Simulation summary

crystal  space group  system  functional  remark  E_form [eV]
As1 Cu5 Pt6  Immm, no. 71  neutral Pt antisite on the Cu site (site 1 of 3), 36-atom cell, from the pure elements  DFT (PBEsol)  -  0.2
Ge2 La5 Sb1  Fmmm, no. 69  neutral Ge interstitial, 32-atom cell, from the pure elements  DFT (PBEsol)  -  -0.2
Ga3Al3NAs5  Pm  neutral Ga vacancy (site 3 of 3), 24-atom cell, from the pure elements  DFT-LDA  doubtful: it includes the strain energy of another functional's geometry  3.3
Bi3 Pd12 Pt1  P4/mmm, no. 123  neutral Pt antisite on the Pd site (site 3 of 5), 32-atom cell, from the pure elements  MS0  doubtful: it includes the strain energy of another functional's geometry  0.4
ordered MgGa1.5Al0.5O4  R3m, no. 160  neutral Mg antisite on the Ga site, 28-atom cell, from the pure elements  r2SCAN meta-GGA  -  0.7
PbCd3SeTe3  Pmm2  neutral Se-on-Te antisite (next to 3 Cd and 1 Pb), 32-atom cell, from the pure elements  r2SCAN meta-GGA  -  -0.4
Ca1 Ge1 Rh1 Si2  I4mm, no. 107  neutral Ge vacancy, 25-atom cell, from the pure elements  vdW-DF-cx  doubtful: it includes the strain energy of another functional's geometry  2.1
C1 Si2  P2/m, no. 10  neutral C interstitial, 24-atom cell, Si-rich  HSE06 hybrid DFT  doubtful: it includes the strain energy of another functional's geometry  1.6
Nb4GaTe6Se2  Imm2  neutral Nb vacancy (next to 3 Nb, 1 Se and 5 Te), 26-atom cell, from the pure elements  DFT (PBEsol)  -  2.7
Mg2 S1 Te6 Zn5  R3m, no. 160  neutral Te vacancy (site 6 of 6), 42-atom cell, from the pure elements  r²SCAN+rVV10  doubtful: it includes the strain energy of another functional's geometry  3.5
ordered Hg0.2Zn0.8Se0.4Te0.6  Cm, no. 8  neutral Se vacancy (next to 1 Hg and 3 Zn), 30-atom cell, from the pure elements  DFT (PBEsol)  -  1.7
La8Ru3Pt2  P-1  neutral La-on-Ru antisite (7-fold site), 26-atom cell, from the pure elements  HSE06 hybrid DFT  doubtful: it includes the strain energy of another functional's geometry  1.0
In1 N1 Sc2 V1  P4/mmm, no. 123  neutral N vacancy, 30-atom cell, from the pure elements  HSE06 hybrid DFT  doubtful: it includes the strain energy of another functional's geometry  3.6
HfSn4S6Se4  P3m1  neutral Se vacancy (site 3 of 4), 45-atom cell, from the pure elements  HSE06+D3(BJ)  doubtful: it includes the strain energy of another functional's geometry  1.8
Al5 Co1 Cu2 Ru2  P4mm, no. 99  neutral Al antisite on the Ru site (next to 8 Al, 1 Co and 5 Ru), 40-atom cell, from the pure elements  mBEEF  doubtful: it includes the strain energy of another functional's geometry  0.6
Al3 Ga1 In2 Sb6  P-4m2, no. 115  neutral Sb antisite on the In site, 24-atom cell, from the pure elements  DFT (PBEsol)  -  1.5